Calculated properties

r²SCAN gives Ba2CdIn in Fm-3m (on the lattice of Ba2ZnIn) a lowest optical phonon at the zone centre (negative if imaginary) of 53.65 cm⁻¹.